DFT results

* ordered Hf0.5Zr0.5O2 (P-4m2, tetragonal), -2% biaxial strain in the (001) plane: DFT (PBEsol) lowest optical-branch frequency at the BZ center (negative for an imaginary mode) 125.3 1/cm, ε_∞ (isotropic average) 5.356
* CdMn2O3 (C2/m, monoclinic), spins ferromagnetic: rSCAN net magnetization 1.67 μ_B/atom
* Li3In (Fm-3m, cubic): revPBE density of electronic states g(E) within roughly 0.2 eV on either side of the Fermi level 0.410 states/eV per atom, average v_F 8.377 10⁵ m/s, Voigt–Reuss–Hill shear modulus 14.98 GPa, Hill-averaged Young's modulus 37.07 GPa, elastic constant C11 30.97 GPa, elastic constant C12 19.77 GPa
* LiMg (P4/mmm, tetragonal): vdW-DF polycrystalline longitudinal sound velocity 6.027 km/s, v_t (polycrystal) 3.645 km/s, elastic Debye temperature θ_D 436.8 K
* ordered Sn0.5Ge2.5Pb2 (Imm2, orthorhombic): DFT-LDA calculated band gap 0.00 eV
* ordered Cs0.5K0.5Br (P-3m1, trigonal), +1.5% biaxial strain in the (0001) plane, other dimensions held: LDA (VWN) calculated band gap 3.94 eV
* LaTeCl (P4/nmm), -2.4% uniaxial strain along [110]: DFT (PBEsol) calculated minimum vertical band gap 0.363 eV
* NdTaO4 (P2/c), +2% biaxial strain in the (010) plane: DFT (PBEsol) (remark: doubtful) energy relative to the unstrained structure 17.46 meV/atom
* TaNb2AsO10 (Pm, monoclinic), -2% uniaxial strain along [010]: DFT (PBEsol) (remark: doubtful: the gap is so narrow that the bands may be inverted) CBM effective mass 0.84 mₑ
* Pb2HfTiO6 (P4mm, tetragonal): PBE+U reciprocal of the direction-averaged inverse hole effective mass 0.551 mₑ
* SnBi2Te4 (I-4m2, tetragonal), -1% uniaxial strain along [001]: GFN1-xTB (tight binding) cell volume per atom 30.0 Å³ per atom
* Cu2VOF4 (Cmcm, orthorhombic): PBE+U largest atomic spin magnetic moment 1.910 Bohr magnetons